Calculated properties

formula & space group & system & method & remark & result \\
\hline
TiNb$_{4}$Ge$_{3}$ & I4/mcm, #140 & (101) surface plane, d$_{slab}$ = 9.0 Å & GGA-PBEsol & - & specific surface energy 2.1 J/m2 \\
ScCoC2 & - & (100) film, about 12 Å thick, with Fe for the outermost Co & r²SCAN & doubtful & density of states N(E) averaged over approximately E$_{F}$ ± 0.2 eV 0.300 states/eV per atom; near-E$_{F}$ spin polarization -18.29 %; highest spin magnetic moment among all atomic sites 2.587 μ_B \\
RhPd$_{3}$Te$_{6}$ & R3, #146 & Fe at the Pd position (site 2 of 3), 1 of 12 replaced & M06-SX & - & total magnetic moment per cell 3.773 μ_B; highest spin magnetic moment among all atomic sites 3.236 μ_B \\
CuBiO$_{2}$ & Immm, #71 & - & TASK & - & calculated widest band gap in the vicinity of the Fermi level 1.277 eV; calculated energy separation between the highest filled and lowest empty states 1.277 eV \\